Computed values

We ran r2SCAN on Pd<sub>2</sub>Cu<sub>3</sub>Ag<sub>2</sub> in C2/m and found that its Pd 4d partial density of states at the Fermi level per eV per Pd atom is 0.23, its Cu 3d partial density of states at the Fermi level per eV per Cu atom is 0.10 and its Ag 4d partial density of states at the Fermi level per eV per Ag atom is 0.048. We ran r2SCAN on EuSi<sub>2</sub> in I4<sub>1</sub>/amd and found that its Eu 5d partial density of states at the Fermi level per eV per Eu atom is 0.24, its Eu 4f partial density of states at the Fermi level per eV per Eu atom is 0.38 and its Si 3p partial density of states at the Fermi level per eV per Si atom is 0.13. We ran r2SCAN on ThHfCo<sub>2</sub>H<sub>6</sub> in R-3m and found that its Th 6d partial density of states at the Fermi level per eV per Th atom is 0.14, its Th 5f partial density of states at the Fermi level per eV per Th atom is 0.064, its Hf 5d partial density of states at the Fermi level per eV per Hf atom is 0.14, its Co 3d partial density of states at the Fermi level per eV per Co atom is 0.11 and its H 1s partial density of states at the Fermi level per eV per H atom is 0.008. We ran r2SCAN on Ca2In8Ga in P4/mmm and found that its Ca 3d partial density of states at the Fermi level per eV per Ca atom is 0.34, its In 5s partial density of states at the Fermi level per eV per In atom is 0.10, its In 5p partial density of states at the Fermi level per eV per In atom is 0.31, its Ga 4s partial density of states at the Fermi level per eV per Ga atom is 0.075 and its Ga 4p partial density of states at the Fermi level per eV per Ga atom is 0.19.